Relaxed structures from a DFT study of Mo(CO)6 adsorbed on bare GaN(10-10)

They can include metastable forms and reference structures, such as a clean host or a free molecule. Learned potentials proposed many of the starting structures, and made any amorphous part.

A slab (C6Ga48MoN48O6), relaxed in r2SCAN+rVV10 with the first 48 atoms held:
109
Lattice="10.8451 0 0 -4.9375 9.0948 0 0 0 30" pbc="T T F"
N 8.517 0.959 5
N 0.464 2.475 5
N 3.256 3.991 5
N 6.048 5.507 5
N -2.005 7.022 5
N 0.787 8.538 5
Ga 1.319 0.9 5.248
Ga 4.111 2.416 5.248
Ga 6.903 3.932 5.249
Ga -1.15 5.448 5.248
Ga 1.642 6.963 5.248
Ga 4.434 8.479 5.248
Ga 6.825 0.746 5.797
Ga -1.228 2.262 5.797
Ga 1.564 3.777 5.797
Ga 4.356 5.293 5.797
Ga -3.697 6.809 5.797
Ga -0.904 8.325 5.797
N 3.105 0.939 5.881
N 5.897 2.455 5.882
N -2.155 3.97 5.882
N 0.637 5.486 5.881
N 3.429 7.002 5.881
N -4.624 8.518 5.881
N 7.118 0.207 7.729
N -0.935 1.723 7.729
N 1.857 3.238 7.729
N 4.649 4.754 7.729
N -3.404 6.27 7.729
N -0.612 7.786 7.729
Ga -0.011 0.02 7.779
Ga 2.781 1.536 7.779
Ga 5.574 3.052 7.779
Ga -2.48 4.567 7.779
Ga 0.313 6.083 7.779
Ga 3.105 7.599 7.779
N 1.699 0.199 8.649
Ga 8.215 1.515 8.622
N 4.491 1.715 8.649
Ga 0.163 3.03 8.622
N 7.283 3.232 8.65
Ga 2.955 4.546 8.622
N -0.769 4.747 8.649
Ga 5.747 6.062 8.622
N 2.023 6.262 8.649
Ga -2.306 7.577 8.622
N 4.815 7.778 8.649
Ga 0.486 9.093 8.622
Ga 1.39 0.769 10.484
N 8.517 0.96 10.481
Ga 4.196 2.281 10.493
N 0.462 2.478 10.476
Ga 6.979 3.791 10.515
N 3.255 3.991 10.481
Ga -1.074 5.308 10.506
N 6.055 5.511 10.488
Ga 1.719 6.822 10.515
N -2.004 7.021 10.472
Ga 4.501 8.334 10.493
N 0.78 8.534 10.489
Ga 6.804 0.773 11.356
N 3.09 0.944 11.376
Ga -1.249 2.318 11.355
N 5.879 2.477 11.405
Ga 1.528 3.826 11.355
N -2.175 4.012 11.407
Ga 4.345 5.325 11.356
N 0.612 5.525 11.408
Ga -3.684 6.823 11.379
N 3.42 7.03 11.405
Ga -0.923 8.322 11.38
N -4.62 8.534 11.375
Ga 2.873 1.602 13.187
N 9.901 1.699 13.205
N 1.881 3.233 13.204
Ga 5.791 9.073 13.187
N 7.124 0.173 13.254
Ga 5.59 3.014 13.343
N 4.673 4.729 13.253
N -3.362 6.274 13.267
Ga 3.126 7.564 13.343
N -0.64 7.753 13.27
Ga -2.418 4.528 13.36
Ga 0.312 6.011 13.361
Ga 5.355 0.102 13.932
Ga 8.131 1.659 13.865
Ga 2.879 4.696 13.865
Ga 5.697 6.174 13.931
N 1.659 0.273 14.068
N 4.479 1.697 14.131
Ga 0.157 3.039 14.081
N 7.283 3.233 14.126
N 2.021 6.264 14.127
Ga -2.345 7.646 14.119
N 4.837 7.777 14.132
N -0.728 4.67 14.174
C 1.431 0.693 15.365
O 0.835 1.795 15.569
O 6.539 5.771 16.092
O 0.285 8.282 16.104
C 7.207 6.688 16.36
C -0.847 8.218 16.372
Mo -2.751 8.372 16.965
C 2.812 1.135 17.705
C -4.673 8.833 17.655
O 10.059 0.021 17.977
O 3.126 2.165 18.06
C -2.203 7.34 18.636
O -1.909 6.782 19.589

A slab (C6Ga48MoN48O6), relaxed in r2SCAN+rVV10 with the first 48 atoms held:
109
Lattice="10.8451 0 0 -4.9375 9.0948 0 0 0 30" pbc="T T F"
N 8.517 0.959 5
N 0.464 2.475 5
N 3.256 3.991 5
N 6.048 5.507 5
N -2.005 7.022 5
N 0.787 8.538 5
Ga 1.319 0.9 5.248
Ga 4.111 2.416 5.248
Ga 6.903 3.932 5.249
Ga -1.15 5.448 5.248
Ga 1.642 6.963 5.248
Ga 4.434 8.479 5.248
Ga 6.825 0.746 5.797
Ga -1.228 2.262 5.797
Ga 1.564 3.777 5.797
Ga 4.356 5.293 5.797
Ga -3.697 6.809 5.797
Ga -0.904 8.325 5.797
N 3.105 0.939 5.881
N 5.897 2.455 5.882
N -2.155 3.97 5.882
N 0.637 5.486 5.881
N 3.429 7.002 5.881
N -4.624 8.518 5.881
N 7.118 0.207 7.729
N -0.935 1.723 7.729
N 1.857 3.238 7.729
N 4.649 4.754 7.729
N -3.404 6.27 7.729
N -0.612 7.786 7.729
Ga -0.011 0.02 7.779
Ga 2.781 1.536 7.779
Ga 5.574 3.052 7.779
Ga -2.48 4.567 7.779
Ga 0.313 6.083 7.779
Ga 3.105 7.599 7.779
N 1.699 0.199 8.649
Ga 8.215 1.515 8.622
N 4.491 1.715 8.649
Ga 0.163 3.03 8.622
N 7.283 3.232 8.65
Ga 2.955 4.546 8.622
N -0.769 4.747 8.649
Ga 5.747 6.062 8.622
N 2.023 6.262 8.649
Ga -2.306 7.577 8.622
N 4.815 7.778 8.649
Ga 0.486 9.093 8.622
Ga 1.397 0.754 10.511
N 8.515 0.962 10.47
Ga 4.192 2.278 10.511
N 0.469 2.473 10.475
Ga 6.975 3.801 10.518
N 3.264 3.992 10.475
Ga -1.093 5.309 10.479
N 6.032 5.507 10.506
Ga 1.722 6.842 10.475
N -2.01 7.02 10.478
Ga 4.517 8.342 10.497
N 0.78 8.541 10.472
Ga 6.786 0.805 11.34
N 3.085 0.983 11.399
Ga -1.227 2.275 11.353
N 5.874 2.512 11.42
Ga 1.59 3.759 11.373
N -2.142 3.998 11.428
Ga 4.323 5.288 11.413
N 0.642 5.472 11.354
Ga -3.716 6.852 11.378
N 3.41 7.007 11.384
Ga -0.942 8.382 11.366
N 6.198 8.549 11.403
Ga 0.294 6.112 13.091
N 7.15 0.223 13.165
N -0.913 1.695 13.239
N 1.878 3.223 13.231
N 7.418 6.229 13.239
Ga 3.184 7.674 13.205
N -0.603 7.76 13.176
Ga 8.31 4.541 13.297
Ga 2.835 1.443 13.366
Ga 5.554 2.995 13.393
N 4.555 4.713 13.37
Ga -4.874 9.056 13.357
Ga 8.14 1.659 13.859
Ga 5.641 6.179 13.907
Ga 5.426 0.034 14.046
Ga 0.161 3.03 13.992
N 1.756 0.105 14.125
N 1.986 6.37 14.08
Ga -2.306 7.575 14.095
N 4.804 7.776 14.123
N 4.525 1.642 14.161
N 7.291 3.235 14.151
Ga 2.808 4.57 14.24
N -0.727 4.771 14.209
C 1.549 6.802 15.347
C -0.681 5.468 15.46
O 1.195 8.016 15.502
O -1.513 6.422 15.588
O 0.734 2.424 15.819
C 1.175 3.49 16.185
Mo 1.201 5.277 16.82
C 3.092 5.529 17.526
O 4.18 5.683 17.85
C 0.165 6.79 17.886
C 0.695 4.236 18.508
O -0.477 7.515 18.472
O 0.435 3.675 19.47

A slab (C6Ga48MoN48O6), relaxed in r2SCAN+rVV10 with the first 48 atoms held:
109
Lattice="10.8451 0 0 -4.9375 9.0948 0 0 0 30" pbc="T T F"
N 8.517 0.959 5
N 0.464 2.475 5
N 3.256 3.991 5
N 6.048 5.507 5
N -2.005 7.022 5
N 0.787 8.538 5
Ga 1.319 0.9 5.248
Ga 4.111 2.416 5.248
Ga 6.903 3.932 5.249
Ga -1.15 5.448 5.248
Ga 1.642 6.963 5.248
Ga 4.434 8.479 5.248
Ga 6.825 0.746 5.797
Ga -1.228 2.262 5.797
Ga 1.564 3.777 5.797
Ga 4.356 5.293 5.797
Ga -3.697 6.809 5.797
Ga -0.904 8.325 5.797
N 3.105 0.939 5.881
N 5.897 2.455 5.882
N -2.155 3.97 5.882
N 0.637 5.486 5.881
N 3.429 7.002 5.881
N -4.624 8.518 5.881
N 7.118 0.207 7.729
N -0.935 1.723 7.729
N 1.857 3.238 7.729
N 4.649 4.754 7.729
N -3.404 6.27 7.729
N -0.612 7.786 7.729
Ga -0.011 0.02 7.779
Ga 2.781 1.536 7.779
Ga 5.574 3.052 7.779
Ga -2.48 4.567 7.779
Ga 0.313 6.083 7.779
Ga 3.105 7.599 7.779
N 1.699 0.199 8.649
Ga 8.215 1.515 8.622
N 4.491 1.715 8.649
Ga 0.163 3.03 8.622
N 7.283 3.232 8.65
Ga 2.955 4.546 8.622
N -0.769 4.747 8.649
Ga 5.747 6.062 8.622
N 2.023 6.262 8.649
Ga -2.306 7.577 8.622
N 4.815 7.778 8.649
Ga 0.486 9.093 8.622
Ga 1.388 0.757 10.508
N 8.517 0.954 10.481
Ga 4.189 2.272 10.503
N 0.457 2.475 10.484
Ga 6.986 3.796 10.509
N 3.257 3.99 10.476
Ga -1.075 5.304 10.503
N 6.052 5.514 10.485
Ga 1.714 6.832 10.491
N -1.999 7.02 10.482
Ga 4.515 8.339 10.503
N 0.788 8.539 10.474
Ga 6.802 0.783 11.354
N 3.088 0.964 11.384
Ga 9.591 2.288 11.368
N 5.886 2.483 11.383
Ga 1.557 3.799 11.354
N -2.163 4.002 11.406
Ga 4.343 5.311 11.354
N 0.64 5.516 11.404
Ga -3.703 6.847 11.368
N 3.403 7.016 11.404
Ga -0.922 8.365 11.355
N 6.2 8.541 11.406
N 7.122 0.198 13.226
N 1.867 3.192 13.222
N 4.683 4.722 13.223
N -0.604 7.779 13.228
Ga 2.796 1.473 13.31
N 9.907 1.694 13.265
Ga 5.619 3.006 13.31
Ga -2.463 4.539 13.342
Ga 0.256 6.061 13.253
N -3.377 6.258 13.266
Ga 3.155 7.636 13.253
Ga -4.932 9.086 13.342
Ga 0.091 3.158 13.876
Ga 5.68 6.192 13.876
Ga 5.357 0.124 13.959
Ga 8.136 1.651 13.973
Ga 2.987 4.486 14
Ga -2.374 7.719 13.973
N 1.685 0.209 14.128
N 4.489 1.722 14.108
N 7.284 3.25 14.127
N -0.746 4.75 14.134
N 2.034 6.244 14.089
N 4.8 7.761 14.134
C 2.088 6.144 15.472
O 2.679 5.049 15.836
O 7.994 0.896 16.042
O -1.647 7.435 16.05
C 7.263 0.026 16.32
C -0.52 7.575 16.33
Mo 1.347 7.538 17.039
C 3.187 7.117 17.916
C 0.708 5.78 17.955
O 0.392 4.804 18.442
O 4.191 6.849 18.374
C 0.74 8.69 18.609
O 5.34 0.242 19.489
